{"formula": "single molybdenum adatom on Cu(100) whose surface layer is a quarter Ga", "xc": "r2SCAN+rVV10", "remark": "the added element's arrangement is assumed", "d_min(adatom–Cu) at the saddle point of the lowest-energy hopping path [angstrom]": 2.48, "adatom z coordinate at the saddle point of the easiest hop, with the clean surface's topmost atom at z = 0 [angstrom]": 1.99, "Bader charge at the transition state for the most favourable hop [e]": 0.33, "abs(m_s) of the adatom from Hirshfeld partitioning, saddle point of the lowest-barrier hop [Bohr magnetons]": 4.28}